Calculated properties

We ran rev-vdW-DF2 on the band of the O-H stretch of hydrogen-bonded OH bonded to Si (the higher in wavenumber of 2 such; one mode per cell) at the reacting site after the step O-H* + Si(nPr)(OMe)3 → O-Si(OMe)3* + C3H8 on a-SiO2 (4.1 OH/nm²) (cell area 1.5 nm²) (remark: such values missed their lab check in r2SCAN+rVV10; one small patch, and a learned potential made the glass; the product may have lower forms) and found that its ω_harm is 3324 cm⁻¹.